Simulation summary

Formula & Symmetry & Case & Functional & Remark & Result \\
\hline
Ru(10$\bar{1}$0) with one Ru atom 0.7 Å below the surface replaced by Co & - & - & RPBE on rescaled rev-vdW-DF2 geometries & the same calculation in rev-vdW-DF2 missed its lab check on pure metals; its moment differs between functionals, so its structure may too & substitution energy relative to bulk Ru and ferromagnetic bulk Co 0.12 eV \\
the reactant complex of the gas-phase oxidative addition Ru(Me-amd)2(CO) + CH3CH2I → Ru(Me-amd)2(C2H5)I(CO) & - & singlet; Me-amd: N,N'-dimethylacetamidinate & ωB97X-D3(BJ) & - & S − S(separated reactants) at 298 K and 1 bar -186.7 J/(mol K); Hirshfeld charge of the first reactant fragment -0.19 e \\
rhenium & P6$_3$/mmc & F–vacancy complex, exposed to F$_2$ gas at 1 bar, equilibrium vacancy population, compound formation suppressed & r²SCAN & not checked against measurements & log₁₀ c$_{eq}$ (dissolved F atoms per host atom, T = 100 °C) -24.0; log₁₀ c$_{eq}$ (dissolved F atoms per host atom, T = 400 °C) -15.1; log₁₀ c$_{eq}$ (dissolved F atoms per host atom, T = 800 °C) -10.9 \\
a-InGaO (In:Ga = 1:5) & - & O atom (bonded to 1 In and 2 Ga at 1.88 to 2.14 Å), quenched sample no. 7, free of defects & r²SCAN with semicore states & such values missed their lab check; a learned potential made the glass & ¹⁷O quadrupole coupling constant (C_Q) 4.59 MHz \\
tantalum nitride & P$\bar{6}$m2 & (10$\bar{1}$1) cleavage, WC structure, interlayer spacing of 1.59 Å at the cleavage plane before separation, one face Ta-terminated and the other N-terminated & r²SCAN & r2SCAN probably overstates the clean faces' magnetism & rigid decohesion energy at an opening of 0.15 Å 0.290 J/m^2; rigid decohesion energy at an opening of 0.3 Å 0.973 J/m^2; rigid decohesion energy at an opening of 0.45 Å 1.842 J/m^2; rigid decohesion energy at an opening of 0.54 Å 2.394 J/m^2; rigid decohesion energy at an opening of 0.6 Å 2.762 J/m^2; rigid decohesion energy at an opening of 0.8 Å 3.942 J/m^2 \\
uncovered (111) face of palladium & - & C atom (bonded to 2 O and C) of intact adsorbed acetic acid, adsorbed at a surface density of 0.95 × 10¹⁴ per cm² & r²SCAN+rVV10 & - & smallest bond length d(C–O) 1.23 angstrom; d$_{max}$(C–O) 1.31 angstrom; bonded C–C distance 1.49 angstrom; Δz above the uppermost heavy atom of the adsorbate-free surface 3.1 angstrom \\
a-InZnO (In:Zn = 1:5) & - & In atom (bonded to 6 O; 3.64 Å from the defect) at an O vacancy holding one H (charge -1; as H on metal; the missing O was bonded to 4 Zn; nearest metals Zn at 1.9 Å, Zn at 1.9 Å, Zn at 2.0 Å, Zn at 2.5 Å and In at 3.0 Å) & HSE06 on r²SCAN geometries & such values missed their lab check, which had only other elements; a learned potential made the glass; it may ionize in a larger cell; metals trap two of the electrons, and in HSE06 such forms are almost never as stable as charge +1; the sign means little, as η is near 1 & indium-115 quadrupolar coupling C_Q -199 MHz \\
4H-silicon carbide & - & B$_{\mathrm{Si}}$–F$_{\mathrm{i}}$, 4H polytype, charge -1, spin 1/2, on the quasi-cubic site of Si, about C1 symmetry, nucleus: C with 3 Si at 1.80 to 1.83 Å and 1 F at 1.90 Å, with the most spin & r²SCAN on HSE06 geometries & this charge is never the stable one; in a test radical the isotropic part was over 25% off the all-electron value & ¹³C Fermi contact term a 120 MHz; dipolar ¹³C hyperfine coupling constant T (A∥ = a$_{iso}$ + 2T) 59.8 MHz \\
Ru(PF$_3$)$_4$ + HCl → RuHCl(PF$_3$)$_4$ (gas phase, oxidative addition) & - & - & ωB97X-D3(BJ) & - & distance in the product between the formerly bonded Cl and H atoms 2.91 angstrom; Mayer bond order (MBO) of the cleaved Cl–H bond in the product 0.00; length of the newly formed Ru–Cl bond in the product 2.41 angstrom; Mayer bond order (MBO) of the newly formed Ru–Cl bond in the product 0.81; length of the newly formed Ru–H bond in the product 1.62 angstrom; Mayer bond order (MBO) of the newly formed Ru–H bond in the product 0.80 \\
Al1 Lu2 Ni2 & Immm & - & r²SCAN & not checked against measurements & S$_F$,open/S$_F$,total 56 %; relative Fermi surface area of closed hole-like pockets 36 %; closed electron pockets, proportion of FS area 8 % \\
rutile tin dioxide & - & Ga$_{\mathrm{Sn}}$–V$_{\mathrm{O}}$, charge +2, spin 1/2, about Cs symmetry, nucleus: Sn with 6 O at 2.02 to 2.20 Å, 2.2 Å from the atom with the most spin & HSE & the isotropic part lacks core polarization & smallest-magnitude ¹¹⁹Sn A-tensor principal component 109 MHz; principal ¹¹⁹Sn hyperfine coupling constant of intermediate magnitude 114 MHz; tin-119 hyperfine tensor eigenvalue with the largest absolute value 130 MHz \\
titanium diboride & P6/mmm & AlB$_2$-type, (10$\bar{1}$0)[$\bar{1}$2$\bar{1}$0] shear, other stress components relaxed & RPBE & the same calculation in r2SCAN missed its lab check & ideal shear strength (first maximum of the true stress) 60.3 GPa \\
monoclinic HfO2 & P21/c & F on O's site next to Lu on Hf's site, charge +1, spin 1/2, on the O site with 3 Hf at a mean 2.08 Å, about C1 symmetry, nucleus: Hf with 7 O at 2.04 to 2.24 Å, 2.15 Å from the atom with the most spin & HSE & the isotropic part lacks core polarization & ¹⁷⁷Hf Fermi contact hyperfine interaction -16.9 MHz; dipolar ¹⁷⁷Hf hyperfine coupling constant T (A∥ = a$_{iso}$ + 2T) -0.74 MHz \\
amorphous ZrF$_4$ (a-ZrF$_4$) & - & reaction Zr* + 4 F* + CO(g) → Zr vacancy + ZrF4(CO)(g) at a top Zr atom (originally bonded to 6 F), cell area 1.39 nm² & rev-vdW-DF2//r²SCAN+rVV10 & not checked against measurements; one site of one small amorphous model & overall energy of reaction per atom etched 2.12 eV \\
w-aluminum nitride & - & Si$_{\mathrm{Al}}$–Zr$_{\mathrm{Al}}$, lowest-energy configuration for each charge state & DD-r²SCAN & the pair may not be bound; not checked against measurements & lowest principal value of the elastic dipole tensor for q = +2, E$_F$ = E$_{VBM}$ (positive = expansive) 1.6 eV; P$_2$ (principal elastic dipole components ordered P$_1$ ≤ P$_2$ ≤ P$_3$, positive = expansive), q = +2, E$_F$ = E$_{VBM}$ 4.5 eV; elastic dipole tensor, max. principal value (q = +2, E$_F$ at VBM, > 0 for expansion) 14.8 eV \\
β-Si$_3$N$_4$(0001) covered with NH$_2$ (6.0 nm⁻²) and NH (6.0 nm⁻²) & - & band of the wag of CH2 bonded to C and N (mixed with the umbrella of CH3 bonded to C; 2 modes per cell) at the reacting site before the step N-Hf(NH2)(NEtMe)2* + NH3 → N-Hf(NH2)2(NEtMe)* + HNEtMe (earlier: Hf(NEtMe)4 binds at N-H and loses NEtMe as HNEtMe, then NH3 replaces the grafted group's NEtMe with NH2, releasing HNEtMe), simulation cell of 1.5 nm² & GGA-PBEsol & not checked against measurements; rough, from few k-points & infrared band strength per cell, summed over the two in-plane axes 50 km/mol \\
initially bare Ge(100), with buckled dimers (p(2×2)), then modified (added Cl: 3.1 per nm²) & - & recoil ejection of Cl from the surface, kick along the outward normal to the Cl atom, which has 1 Cl-Ge bond to the surface and is outermost, 1.28 nm² cell at 0 K & r²SCAN & - & chlorine–germanium bond length to the surface before the kick 2.17 angstrom; pre-kick Bader charge of the kicked Cl -0.52 e \\
Si(CH$_3$)$_3$(N(C(CH$_3$)(NCH$_3$))(CH$_3$))* dissociation to Me-amd* and Si(CH$_3$)$_3$* on a cobalt (0001) surface & - & Me-amd: N,N'-dimethylacetamidinate & r²SCAN+rVV10//rev-vdW-DF2 & not checked against measurements & ΔE$_{rxn}$ (species adsorbed separately) -0.67 eV \\
inward diffusion of P at the Si-terminated tetragonal WSi2(112) surface & - & 1.2 P atoms/nm², from its most stable site on the surface to that up to 2.15 Å deep & rev-vdW-DF2 & not checked against measurements; rough, as the saddle is mainly a motion of other atoms; the saddle leads to a state with a displaced host atom & ΔZPE‡ 0 eV; pre-exponential factor at 300 °C 3.6e+12 s⁻¹ \\
gaseous CdC13H31NP2Se2 in the saturated vapor over solid Cd2(C12H28NP2Se2)2(Me)2 (C12H28NP2Se2 has SMILES CC(C)P(=[Se])(N=P([Se-])(C(C)C)C(C)C)C(C)C) & - & molecular crystal, space group P-1, 1 formula unit per primitive cell & r²SCAN-D4//rev-vdW-DF2 & the same calculation in rev-vdW-DF2 missed its lab check on differences between like compounds; melting and decomposition are ignored; this method overstates metal-organics' vapor pressures, on average over tenfold & gas-phase mole fraction at the 1 Torr saturation temperature 1 \\
cluster of 3 iron atoms on an octahedrally coordinated (1T) HfS$_2$ monolayer & - & lowest-lying isomer found, unreacted with the support & GGA-PBEsol & the same calculation in r2SCAN+rVV10 missed its lab check; a much lower form may have been missed; the heaped form may be barely stable, or a saddle & cluster binding energy per atom vs. separated adatoms on the surface (positive = bound) -0.31 eV; per-atom energy with the bulk metal as zero 1.29 eV; cohesive energy per atom of the adsorbed cluster, including its bonding to the surface, vs. free atoms (positive = bound) 4.36 eV \\
gaseous GaHEt2 & - & name: diethylhydridogallium & G0W0@ωB97X-D3(BJ)//ωB97X-D3(BJ) & not checked against measurements & binding energy of occupied level 2 counted down from the HOMO, degenerate levels counted once 10.0 eV; binding energy of occupied level 3 counted down from the HOMO, degenerate levels counted once 12.4 eV; binding energy of occupied level 4 counted down from the HOMO, degenerate levels counted once 12.8 eV; binding energy of occupied level 5 counted down from the HOMO, degenerate levels counted once 13.5 eV; binding energy of occupied level 6 counted down from the HOMO, degenerate levels counted once 14.5 eV; binding energy of occupied level 7 counted down from the HOMO, degenerate levels counted once 15.1 eV \\
the gas-phase protolysis ScCp3 + CH3OH → Sc(CH3O)Cp2 + CpH & - & - & ωB97X-D3(BJ) & - & d(Sc–O) of the new bond in the first product 1.90 angstrom; first-product Mayer bond order for the newly created Sc–O bond 0.91; net atomic charge of Sc in the first product by Hirshfeld partitioning 0.49 e; newly formed H–C bond distance in product 2 1.11 angstrom; Mayer bond order of the new H-C bond in the second product 0.92 \\
amorphous InGaZnO_x (In/Ga/Zn molar ratio 2/1/3) & - & O atom (bonded to 1 In and 3 Zn; 2.53 Å from the defect) at an O vacancy (charge 0; the missing O was bonded to 2 In and 2 Zn; nearest metals Zn at 1.4 Å, In at 1.8 Å, Zn at 1.9 Å, In at 2.5 Å and In at 3.5 Å) & LAK on r²SCAN geometries & such values missed their lab check; a learned potential made the glass & ¹⁷O quadrupole coupling constant (C_Q) -1.24 MHz \\
a-GaZnO (Ga:Zn = 1:2) & - & Zn atom (bonded to 5 O; 3.93 Å from the defect) at an O vacancy (charge +2; the missing O was bonded to 3 Zn; nearest metals Zn at 1.8 Å, Zn at 1.9 Å, Ga at 3.0 Å, Ga at 3.1 Å and Ga at 3.2 Å) & r²SCAN & not checked against measurements; a learned potential made the glass; includes a lasting rearrangement of the glass; without the cell's charged background, about 0.2 eV higher per unit of positive charge; with the core hole its sign may differ & Zn 1s BE shift (initial state only) vs. mean Zn BE of the defect-free film 0.40 eV; initial-state Zn 1s core-level binding energy shift relative to the same atom in the defect-free structure 0.16 eV \\
Ta self-diffusion along the Σ7 (321)[-111] symmetric tilt grain boundary in bcc Ta & - & - & GGA-PBEsol & the same calculation in r2SCAN missed its lab check & E$_m$^vac along [$\bar{1}$11] for Ta 1.00 eV; E$_m$^vac along [1$\bar{4}$5] for Ta 1.19 eV \\
HZO & Pc & Rh$_{\mathrm{Hf}}$ defect, total magnetic moment 2 μB for q = +1 and 1 μB for q = 0 & r²SCAN & such values missed their lab check & Franck–Condon energy E$_{FC}$ in final charge state +1, from the ground-state geometry of initial charge state 0 0.73 eV; mean number of phonons emitted (Huang–Rhys factor) on relaxing in charge state +1 from the charge 0 geometry 19; effective mode energy in charge state +1, one-dimensional +1/0 configuration coordinate 29 meV; Franck–Condon energy E$_{FC}$ in final charge state 0, from the ground-state geometry of initial charge state +1 0.83 eV; mean number of phonons emitted (Huang–Rhys factor) on relaxing in charge state 0 from the charge +1 geometry 22; effective mode energy in charge state 0, one-dimensional +1/0 configuration coordinate 29 meV \\
gas-phase CH4 activation by RhCl3 through oxidative addition to yield RhH(CH3)Cl3 & - & - & PW6B95-D3(BJ)//ωB97X-D3(BJ) & the same calculation in ωB97M-V missed its lab check on activation energies; a ground state's spin is unsure; a lower saddle may exist & Δ‡H at 298 K (triplet PES, referenced to separated reactants) 108.9 kJ/mol \\
am-Ga$_2$O$_3$ & - & Ga atom (bonded to 4 O; 2.99 Å from the defect) at interstitial H (charge -1; as H on metal; nearest metals Ga at 1.5 Å, Ga at 2.2 Å, Ga at 2.7 Å, Ga at 2.8 Å and Ga at 2.9 Å) & HSE06 on r²SCAN geometries & such values missed their lab check; a learned potential made the glass; usually not the lowest form at this charge & ⁷¹Ga quadrupole coupling constant (C_Q) 6.5 MHz \\
Al(C2H5)3Cl adsorbed on Al/Ru-terminated RuAl(110) & - & - & RPBE//rev-vdW-DF2 & the same calculation in rev-vdW-DF2 missed its lab check; a bond is so stretched that an adsorbate may be little more than its pieces; some starts fell apart, so it may be short-lived & formation energy relative to Al(s), CH$_4$(g), HCl(g) and H$_2$(g) 4.05 eV \\
interstitial H in amorphous In2O3 (in cells of 150 atoms) & - & mean over sites & HSE06 (relaxed in HSE06) & a learned potential made the glass; probably too shallow; leaves out levels buried in the valence band, so may be too shallow & filled Kohn-Sham level of H relative to the conduction band minimum, charge -1 -1.49 eV \\
α-cristobalite SiO$_2$(101) surface with 4.9 single silanol groups per nm² & - & O atom (in a molecule with no bond to the surface; bonded to C; one of 2 alike) of intact adsorbed RuCpEt(CO)2, adsorbed at a surface density of 0.61 × 10¹⁴ per cm² & r²SCAN ΔSCF on r²SCAN+rVV10 geometries & its lab check passed, but had no case like this & O 1s BE (vs. E$_{vac}$ of the adsorbate-free surface, one-point calibration to experiment) 539.07 eV; binding energy offset of the oxygen 1s photoemission peak from the substrate's own peak 1.10 eV; initial-state contribution to the O 1s core-level shift relative to the substrate peak 1.75 eV; ΔBE_final(O 1s) vs. substrate peak -0.65 eV \\